DFT results

According to DFT (r2SCAN), K2TlInO4 [P2/m] (remark: without LO-TO splitting) has a highest-frequency Γ mode without LO–TO splitting of 472 cm⁻¹.
According to DFT (r2SCAN), ZrIr2Cu [P4/mmm] (remark: without LO-TO splitting) has a highest-frequency Γ mode without LO–TO splitting of 219 cm⁻¹.
According to PET-OMAD-S (machine-learned potential), ordered AgIn₁.₅Al₁.₅ [R32] (remark: without LO-TO splitting) has a highest-frequency Γ mode without LO–TO splitting of 312 cm⁻¹.
According to HSEsol, Ir₂Si [Fm-3m] (remark: without LO-TO splitting) has a highest-frequency Γ mode without LO–TO splitting of 397 cm⁻¹.
According to DFT-PBEsol, InGaNSb [Pmn2₁] (remark: without LO-TO splitting) has a highest-frequency Γ mode without LO–TO splitting of 613 cm⁻¹.
According to MACE-MPA-0 (machine-learned potential), CoNiAg₄ [P4/mmm] (with the lattice vectors of CoNiCu₄) (remark: without LO-TO splitting) has a highest-frequency Γ mode without LO–TO splitting of 373 cm⁻¹.
At the DFT (r2SCAN) level, La6InAgZn4 [I4/mmm] (-2.4% uniaxial strain along [001]) (remark: without LO-TO splitting) shows a highest-frequency Γ mode without LO–TO splitting of 133 cm⁻¹.
According to DFT-PBEsol, GeCO₂Cl [C2/m] (remark: without LO-TO splitting) has a highest-frequency Γ mode without LO–TO splitting of 1667 cm⁻¹.
At the DFT-PBEsol level, WRuCoNi [Pmmm] (+1% biaxial strain in the (001) plane) (remark: without LO-TO splitting) shows a highest-frequency Γ mode without LO–TO splitting of 265 cm⁻¹.
At the DFT-PBEsol level, HfS [P6₃/mmc] (remark: without LO-TO splitting) shows a highest-frequency Γ mode without LO–TO splitting of 335 cm⁻¹.
According to PET-MAD-S 1.6 (machine-learned potential), Hf5ZrGa2N2 [Amm2] (remark: without LO-TO splitting) has a highest-frequency Γ mode without LO–TO splitting of 518 cm⁻¹.
According to DFT (r2SCAN), ZnIn₂ [I4/mcm] (remark: without LO-TO splitting) has a highest-frequency Γ mode without LO–TO splitting of 155 cm⁻¹.